## N_O near the a-Al₂O₃/a-InGaZn₄O₇ interface, 1.0 Å into the amorphous InGaZn4O7 from interface 1, at a site bonded to 1 Al + 2 Ga + 1 Zn
DFT-HSE06 results
remark: one site in one model; a metastable level; this method missed its lab check
(0/-1) charge transition level above the VBM of amorphous InGaZn₄O₇: 1.25 eV
trap depth below the conduction band of amorphous InGaZn₄O₇, 0/-1 transition: 1.22 eV
(0/-1) charge transition level above the VBM of amorphous Al₂O₃: 1.08 eV
trap depth below the conduction band of amorphous Al₂O₃, 0/-1 transition: 4.36 eV

## C_O + H near the interface of amorphous HfO₂ on amorphous InGaZn₄O₇, 6.2 Å into the amorphous InGaZn4O7 from interface 1
HISS results
remark: one site in one model; one charge is only metastable; the glass itself may hold the carrier; includes a wider rearrangement of the stack; an unsure charge correction; the same calculation in HSE06 missed its lab check
(+7/+5) charge transition level above the VBM of amorphous InGaZn₄O₇: 3.75 eV